Computed values

Q: What does r2SCAN meta-GGA give for the (010) facet of orthorhombic PtY2Si (Amm2) (9.9 Å film)?
A: The WF is 3.66 eV.

Q: What does HSE06 hybrid DFT give for a (110) slab of Zn5Sc4Sr (about 7 Å thick (on the ordered crystal's own axes), with Na for the outermost Sr)?
A: The WF is 3.77 eV.

Task: estimate the r2SCAN meta-GGA result for the (101) facet of tetragonal WTl2Br6 (I4/m) (11.7 Å film).
Answer: WF 4.66 eV

Task: estimate the r²SCAN+D3(BJ)+SOC result for the (010) surface of La5Ag4 (C2/m) (8.0 Å film).
Answer: WF 2.88 eV

Task: estimate the r2SCAN meta-GGA result for the (110) surface of Ti2MoPd (Fm-3m) (6.6 Å film).
Answer: WF 4.47 eV

Task: estimate the r2SCAN meta-GGA result for the (11-20) facet of GaTi2C MAX phase (4.6 Å film).
Answer: WF 3.66 eV

Q: What does r2SCAN meta-GGA give for the (110) facet of tetragonal Zn5Sc4Ca (P4/mmm) (7.1 Å film)?
A: The WF is 3.76 eV.

Task: estimate the DFT-LDA result for the (110) surface of Zr6C3O2 (C2/m) (4.7 Å film).
Answer: WF 2.72 eV

Task: estimate the r²SCAN+D3(BJ) result for a sheet of Lu2PbCl2 (R-3m) (3 layers).
Answer: WF 3.35 eV

Task: estimate the r2SCAN meta-GGA result for the (100) facet of tetragonal BiPt2Y2 (P4/mbm) (3.9 Å film).
Answer: WF 4.30 eV

Task: estimate the HSE06 hybrid DFT result for the (001) facet of cubic InIr4Se8 (F-43m) (15.9 Å film).
Answer: WF 5.52 eV

Q: What does r2SCAN meta-GGA give for a (110) film of YZr2Ga (about 8 Å thick (on the ordered crystal's own axes))?
A: The WF is 3.16 eV.

Q: What does optPBE-vdW give for the (100) facet of tetragonal Ru2HoSi2 (I4/mmm) (4.1 Å film)?
A: The WF is 4.45 eV.

Task: estimate the DFT (PBEsol) result for the (100) surface of IrPdZnSn (I-4m2) (8.3 Å film).
Answer: WF 4.62 eV

Task: estimate the r²SCAN+rVV10 result for the (0001) surface of IrZn2Ge (P63/mmc) (12.3 Å film).
Answer: WF 3.94 eV

Task: estimate the r²SCAN+D3(BJ)-ATM+SOC result for the (110) facet of cubic AlAgPdHf (F-43m) (9.1 Å film).
Answer: WF 4.14 eV

Task: estimate the rev-vdW-DF2 result for the (110) facet of cubic VCo (Pm-3m) (12.1 Å film).
Answer: WF 4.89 eV

Q: What does DFT (PBEsol) give for the (101) facet of tetragonal VTi4Ge3 (I4/mcm) (11.1 Å film)?
A: The WF is 3.91 eV.

Task: estimate the r²SCAN+SOC result for the (11-20) facet of PbZr2C MAX phase (6.7 Å film).
Answer: WF 3.32 eV

Task: estimate the DFT (PBEsol) result for the (010) facet of orthorhombic GaIn2Ba (Amm2) (12.6 Å film).
Answer: WF 3.44 eV

Q: What does r2SCAN meta-GGA give for the (0001) surface of Pt3In (P63/mmc) (11.5 Å film)?
A: The WF is 5.11 eV.

Q: What does r²SCAN+D4 give for the (10-10) surface of CaAg2In (P63/mmc) (12.3 Å film)?
A: The WF is 3.28 eV.

Q: What does DFT (PBEsol) give for the (110) surface of AgCu2 (I4/mmm) (7.7 Å film)?
A: The WF is 4.54 eV.

Task: estimate the r2SCAN meta-GGA result for the (11-20) facet of hexagonal Pb3ZnCa5 (P63/mcm) (9.4 Å film).
Answer: WF 3.40 eV

Q: What does r2SCAN meta-GGA give for the (100) facet of triclinic Sn13Fe2 (P-1) (13.6 Å film)?
A: The WF is 4.28 eV.

Task: estimate the HSE06 hybrid DFT result for the (100) surface of W2Al5 (P4/mbm) (4.6 Å film).
Answer: WF 4.48 eV

Q: What does HSE06 hybrid DFT give for the (110) facet of tetragonal CoTa8 (I4/mmm) (13.5 Å film)?
A: The WF is 4.95 eV.

Q: What does HSE03 give for a (100) slab of Nb4SiBi2 (about 10 Å thick (on the ordered crystal's own axes), with Ta for the outermost Nb)?
A: The WF is 4.44 eV.

Q: What does HSE06 hybrid DFT give for the (100) facet of monoclinic AgPd8Fe2 (C2/m) (19.8 Å film)?
A: The WF is 4.31 eV.

Q: What does HSE06 hybrid DFT give for the (10-10) surface of Mn3Cu4Ge2 (P-62m) (6.0 Å film)?
A: The WF is 4.40 eV.

Q: What does r2SCAN meta-GGA give for the (11-20) facet of trigonal Al6CuAgNi2 (P3m1) (8.2 Å film)?
A: The WF is 4.64 eV.

Q: What does HSE06 hybrid DFT give for the (110) facet of tetragonal ScCaSe2 (P4/mmm) (5.6 Å film)?
A: The WF is 2.54 eV.